DFT results

When Si substituting for Sn in L12 Pt3Sn (Pm-3m) (25% Si) is calculated with r2SCAN+SOC, the electronic density of states near the Fermi level (within about 0.4 eV) is 0.293 states/eV per atom.
We ran DFT-PBEsol on Ga incorporated on the Zn sublattice ($\mathrm{Ga_{Zn}}$) (8-fold site) in YNiZn$_4$ (P-6m2, hexagonal) (x_Ga = 4.17%) and found that its electronic density of states near the Fermi level (within about 0.4 eV) is 0.514 states/eV per atom.
We ran r2SCAN+D4+SOC on neutral interstitial H ($\mathrm{H_{i}}$) in ordered Ba$_{0.5}$Sr$_{0.5}$Zn (P4/mmm, tetragonal) (cell size N$_{atoms}$ = 32) and found that its electronic density of states near the Fermi level (within about 0.4 eV) is 0.706 states/eV per atom.
We ran rev-vdW-DF2 on a neutral Mg-on-Pd antisite defect ($\mathrm{Mg_{Pd}}$) in Mg$_3$Pd$_2$AuGa$_3$ (P-62m, hexagonal) (cell size N$_{atoms}$ = 27) (remark: doubtful) and found that its electronic density of states near the Fermi level (within about 0.4 eV) is 0.291 states/eV per atom.
When a neutral Sn-on-Zn antisite defect ($\mathrm{Sn_{Zn}}$) in BaSnZnSb$_2$ (Cc, monoclinic) (cell size N$_{atoms}$ = 30) is calculated with hybrid DFT (HSE06), the electronic density of states near the Fermi level (within about 0.4 eV) is 0.169 states/eV per atom.
When Ru incorporated on the Co sublattice ($\mathrm{Ru_{Co}}$) in Ti$_2$CoAl$_3$ (P6$_3$/mmc, hexagonal) (x_Ru = 16.7%) is calculated with SOGGA, the electronic density of states near the Fermi level (within about 0.4 eV) is 0.974 states/eV per atom, the electron spin polarization in an energy window around E$_F$ is 2.40 %, the total spin magnetic moment of the cell is 8.542 μB and the largest atomic spin magnetic moment is 0.428 μB.
When a neutral vacancy on the Ru sublattice ($\mathrm{V_{Ru}}$) (next to 4 Nb and 8 Ru) in TaNbRu$_5$Co (P4/mmm, tetragonal) (cell size N$_{atoms}$ = 32) is calculated with DFT-PBEsol, the electronic density of states near the Fermi level (within about 0.4 eV) is 1.095 states/eV per atom.
When Ge substituting for Cu in Ti4Cu2O (Fd-3m) (1 in 8) is calculated with DFT-PBEsol, the electronic density of states near the Fermi level (within about 0.4 eV) is 0.848 states/eV per atom, the total spin magnetic moment of the cell is 0.000 μB and the largest atomic spin magnetic moment is 0.000 μB.
When Te incorporated on the S sublattice ($\mathrm{Te_{S}}$) in TaSn$_3$SSe$_7$ (P3m1, trigonal) (substitution level 1/4) is calculated with DFT (LDA), the electronic density of states near the Fermi level (within about 0.4 eV) is 0.218 states/eV per atom.
When a neutral vacancy on the Zr sublattice ($\mathrm{V_{Zr}}$) (site 1 of 3) in Zr$_2$S$_3$ (C2/m, monoclinic) (cell size N$_{atoms}$ = 30) is calculated with TM, the electronic density of states near the Fermi level (within about 0.4 eV) is 0.373 states/eV per atom.
When P incorporated on the N sublattice ($\mathrm{P_{N}}$) (next to 3 Nb and 3 Zr) in ordered ZrTa$_{0.5}$Nb$_{1.5}$N$_3$ (Pm, monoclinic) (substitution level 1/12) is calculated with SG4, the electronic density of states near the Fermi level (within about 0.4 eV) is 0.346 states/eV per atom.
We ran rVV10 on TiSnPt$_2$Se$_8$ (P-1, triclinic) and found that its electronic density of states near the Fermi level (within about 0.4 eV) is 0.324 states/eV per atom.
When P incorporated on the vanadium sublattice ($\mathrm{P_{V}}$) (site 2 of 3) in Ba$_5$V$_5$O$_{14}$ (P-3m1, trigonal) (substitution level 1/5) is calculated with hybrid DFT (HSE06), the electronic density of states near the Fermi level (within about 0.4 eV) is 0.000 states/eV per atom, the total spin magnetic moment of the cell is 5 μB and the largest atomic spin magnetic moment is 2.135 μB.
When CaPdAg (Imma) is calculated with HSE12, the electronic density of states near the Fermi level (within about 0.4 eV) is 0.266 states/eV per atom.
When Si incorporated on the Ga sublattice ($\mathrm{Si_{Ga}}$) in MgGa$_3$ (Pm-3m, cubic) (substitution level 1/24) is calculated with hybrid DFT (HSE06), the electronic density of states near the Fermi level (within about 0.4 eV) is 0.352 states/eV per atom.
We ran hybrid DFT (HSE06) on a neutral Sb-on-Al antisite defect ($\mathrm{Sb_{Al}}$) in Zr$_5$AlSb$_3$ (P6$_3$/mcm, hexagonal) (cell size N$_{atoms}$ = 36) and found that its electronic density of states near the Fermi level (within about 0.4 eV) is 0.378 states/eV per atom.
When Ce incorporated on the Nb sublattice ($\mathrm{Ce_{Nb}}$) in niobium(II) oxide (Pm-3m, cubic) (substitution level 1/12) is calculated with hybrid DFT (HSE06), the electronic density of states near the Fermi level (within about 0.4 eV) is 0.279 states/eV per atom.
We ran DFT (LDA) on a neutral Ge vacancy in TaVGe (P4/nmm) (24-atom cell) and found that its electronic density of states near the Fermi level (within about 0.4 eV) is 0.642 states/eV per atom.
When a neutral vacancy on the C sublattice ($\mathrm{V_{C}}$) (site 5 of 6) in Ta$_3$Nb$_2$TiC$_6$ (P1, triclinic) (cell size N$_{atoms}$ = 24) is calculated with r2SCAN+SOC, the electronic density of states near the Fermi level (within about 0.4 eV) is 0.317 states/eV per atom.
We ran hybrid DFT (HSE06) on a neutral vanadium-on-Ti antisite defect in TiV$_5$Sb$_2$ (P-4m2, tetragonal) (cell size N$_{atoms}$ = 32) and found that its electronic density of states near the Fermi level (within about 0.4 eV) is 0.562 states/eV per atom.
When ordered SrNiSn$_{0.5}$Si$_{0.75}$Ge$_{0.75}$ (Cm, monoclinic) is calculated with hybrid DFT (HSE06), the electronic density of states near the Fermi level (within about 0.4 eV) is 0.337 states/eV per atom.
When titanium (C2/m, monoclinic) is calculated with optB88-vdW, the electronic density of states near the Fermi level (within about 0.4 eV) is 1.473 states/eV per atom.
We ran DFT (LDA) on Bi4As3 (R-3m) (remark: doubtful) and found that its electronic density of states near the Fermi level (within about 0.4 eV) is 0.496 states/eV per atom.
We ran DFT-PBEsol on BiSbTe$_3$ (C2/m, monoclinic) and found that its electronic density of states near the Fermi level (within about 0.4 eV) is 0.280 states/eV per atom.